{"formula": "TmAu3", "sg": "Pmmn", "xc": "revTPSS", "energy of formation [eV per atom]": -0.7}